Crystal; Case; Functional; Remark; Change in adsorption energy relative to the clean surface (positive = weaker binding) [eV]
N2H4 adsorbed on Ru(0001) precovered with 0.6 cymene per nm²; 1.59 nm² cell, cymene: p-cymene; r2SCAN+rVV10//rev-vdW-DF2; "the same calculation in rev-vdW-DF2 missed its lab check on clean surfaces; the clean surface's cell may differ in width"; 0.29
CH₂CHCH₂O* on CO-precovered Rh(111), 5.7 CO nm⁻²; 1.57 nm² cell; r2SCAN+rVV10//rev-vdW-DF2; "the same calculation in rev-vdW-DF2 missed its lab check on clean surfaces; the slab's lower magnetic state isn't used; the clean surface's cell may differ in width"; -0.25
SiCl adsorbed on Mo(110) with an Si precoverage of 14.3 nm⁻²; 1.12 nm² cell; r2SCAN+rVV10//rev-vdW-DF2; "the same calculation in rev-vdW-DF2 missed its lab check on clean surfaces; an adsorbed state may be short-lived"; 1.30